Simulation summary

ZrTiSiGe in #6, (010) surface plane, 16.6 Å thick film | vdW-DF3-opt2 (remark: doubtful: it includes the strain energy of another functional's geometry) | surface energy σ 1.89 J/m2
double perovskite Ca2CoTeO6, (010) surface plane, 5.6 Å thick film | r2SCAN | surface energy σ 1.25 J/m2
Mn2Ga2Ge in #164, (10-10) surface plane, 7.1 Å thick film | PBEsol | surface energy σ 1.73 J/m2
CoAg2Cu3 in #164, (10-10) surface plane, 6.9 Å thick film | EAM (force field) | surface energy σ 1.30 J/m2
MgZrCo2 in #225, (110) surface plane, 4.3 Å thick film | HSE06 (remark: doubtful: it includes the strain energy of another functional's geometry) | surface energy σ 2.05 J/m2
Ti4Al5 in #139, (110) surface plane, 6.1 Å thick film | HISS (remark: doubtful: it includes the strain energy of another functional's geometry) | surface energy σ 2.07 J/m2
L12 FePd3 in #221, (311) surface plane, 4.6 Å thick film | PET-OMat-S (machine-learned potential) | surface energy σ 1.60 J/m2
La5Pt2 in #15, (001) surface plane, 7.2 Å thick film | PET-OMAD-S (machine-learned potential) | surface energy σ 0.82 J/m2
Ba5P4 in #64, (001) surface plane, 16.7 Å thick film | HSE06 | surface energy σ 0.40 J/m2
Mo2PtPd6 in #12, (001) surface plane, 11.6 Å thick film | EAM (force field) | surface energy σ 1.81 J/m2
LaY4As5 in #12, (100) surface plane, 11.9 Å thick film | BLYP (remark: doubtful: it includes the strain energy of another functional's geometry) | surface energy σ 1.39 J/m2
YCu4Zn2 in I4/mmm, (101) surface, 11.6 Å film | vdW-DF3-opt1 (remark: doubtful: it includes the strain energy of another functional's geometry) | surface energy σ 1.67 J/m2
Ta2W in P-3m1, (10-10) surface, 7.9 Å film | TM (remark: doubtful: it includes the strain energy of another functional's geometry) | surface energy σ 3.61 J/m2
TiMoAl2 in Imm2, (010) surface, 6.3 Å film | optB88-vdW (remark: doubtful: it includes the strain energy of another functional's geometry) | surface energy σ 1.94 J/m2
Pd6Au5In in #71, (001) surface plane, 18.7 Å thick film | mBEEF (remark: doubtful: it includes the strain energy of another functional's geometry) | surface energy σ 1.15 J/m2
Zr2Ti3Ge4 in #14, (010) surface plane, 10.3 Å thick film | PET-OMat-S (machine-learned potential) | surface energy σ 1.93 J/m2